Simulation summary

CCSD(T)//ωB97X-D3(BJ) gives the gas-phase dissociative electron attachment e⁻ + SiF(OMe)2 → Si(OMe)2 + F⁻ (remark: not checked against measurements) an Eth (thermochemical, 0 K) of 1.17 eV.

HSE06 hybrid DFT gives a Si vacancy near the interface of SiO2 on the polar faces of 4H-SiC (3.8 Å into the 4H-SiC from interface 2, the C face, (000-1), of 4H-SiC against SiO2, at a site bonded to 4 C) (remark: one site in one model; the defect moves or rebonds away from this site; this method missed its lab check) a Franck–Condon level for +2 → +1 above the valence band top of 4H-SiC of 1.62 eV, a Franck-Condon relaxation energy in charge state +1 after the vertical transition from +2 of 0.38 eV, a Franck–Condon level for +1 → +2 above the valence band top of 4H-SiC of 0.86 eV, a Franck-Condon relaxation energy in charge state +2 after the vertical transition from +1 of 0.37 eV and a mass-weighted atomic displacement on charge capture or emission, ΔQ (+2/+1) of 0.7 amu^½ Å.

r²SCAN + T-matrix and Boltzmann transport gives vanadium incorporated on the Sn sublattice in rutile SnO₂ in No. 136 (charge state +1, free-carrier scattering neglected, defect concentration 1 × 10²⁰ cm⁻³, directionally averaged) (remark: this method missed its lab check on dopants that give free carriers; the change in the bonds probably reaches beyond the atoms calculated) a lattice thermal conductivity at 300 K with defect scattering from the mass difference only of 42.2 W/(m K).

DFT-LDA gives KNbO₃ crystallized in a perovskite lattice ((001)-oriented film under 0% biaxial strain, space group R3m, pseudocubic axes with a ≤ b, single domain, 0 K, constant strain) (remark: the same calculation in r2SCAN+rVV10 missed its lab check; the cell is polar, so this may be a frozen ferroelectric's response) an average static dielectric constant of 78.9, a static relative permittivity along the film normal of 77.3, a zero-frequency relative permittivity along a of 79.8, a b-axis static dielectric constant of 79.8 and an εc(0) of 77.3.

ωB97M-V/SMD//B3LYP-D4 with 12 explicit outer waters plus a DLPNO-CCSD(T) correction found without them gives the aqueous half-reaction [Sn(H2PO4)(OH)3(H2O)2] + 2 e⁻ ⇌ [Sn(HPO4)(OH)2]²⁻ + 3 H2O (ligand, in any protonation state: phosphate) (remark: the method's mean absolute error on like measurements is 0.09 V) an E⁰ vs. standard hydrogen electrode of -0.21 V.

transition-state theory on rev-vdW-DF2//r²SCAN+rVV10 gives the reaction [C6H5N]H* + CoCp2 → [C6H5N]Co(C5H5)* + CpH (CoCp2 = bis(cyclopentadienyl)cobalt) at a full inhibitor layer of aniline (bound by aniline → C6H6N* + ½ H2; 2.0 per nm²) on bare Co(0001) slab (lateral cell area 1.47 nm², under 10 Pa of gas) (remark: not checked against measurements; a spectator ligand has slipped on or left its metal; its electronic state is in doubt; with estimated vibrations) a decadic logarithm of the rate coefficient in s⁻¹ for reaction out of the adsorbed state at 250 °C of -5.0.

LAK on r²SCAN geometries predicts that a Ga atom (bonded to 5 O at 1.88 to 2.02 Å) in amorphous gallium-zinc oxide (1:1 Ga:Zn) (pristine, quenched model 2) (remark: such values missed their lab check; a learned potential made the glass; the sign means little, as η is near 1) has a ⁷¹Ga C_Q of 12.6 MHz.

optB88-vdW//rev-vdW-DF2 predicts that SiFI* dissociation to SiF* + I* on Si-terminated RhSi(011), a MnP-type structure indexed with b < a < c (remark: not checked against measurements) has a reaction energy with each species adsorbed separately of 0.08 eV.

HSE06-D3(BJ)//r²SCAN+rVV10 gives the reaction O-H* + BuCCH → O-(BuCCH·H)* (BuCCH = 1-hexyne) on amorphous HfO2 with 6.7 OH per nm² (1.19 nm² cell) (remark: not checked against measurements; one patch of a glass that a learned potential made) a reaction energy to the adsorbed products relative to the separated reactants (annealed surface) of -2.28 eV.

PBEsol on rescaled r²SCAN geometries predicts that H bound to the O vacancy in RuO₂ in No. 136 (H adjacent to 3 Ru and 1 O, including the cost of creating the O vacancy, relative to gas-phase H₂ and pure oxygen) (remark: not checked against measurements; run without spin, though r2SCAN would give the crystal moments) has a solution energy E_sol excluding zero-point energy of 2.52 eV and a solution energy including r2SCAN zero-point energy of 2.57 eV.

ωB97X-D3(BJ) gives gaseous PtI2⁺ (doublet, cation of: platinum diiodide) (remark: the ion may have a lower form) an E_ZPE of 0.034 eV.

optB88-vdW//rev-vdW-DF2 predicts that CCCHCC* → CCHCC* + C* on Ru(10-11) (remark: the same calculation in rev-vdW-DF2 missed its lab check) has an activation energy (Ea) relative to the adsorbed reactant state of 0.97 eV.